the carbon interstitial (C_i) in the vicinity of the SiO2–4H-SiC(1-100) interface (6.2 Å into 4H-SiC from interface 2, bonded to 1 C + 2 Si at charge +2 and to 4 Si at charge -2) was studied in TASK (remark: one site in one model; the defect moves or rebonds away from this site; its depth differs with its charge; the same calculation in HSE06 missed its lab check), where its effective correlation energy U (negative for negative-U behavior), charge state -1 equals 0.71 eV.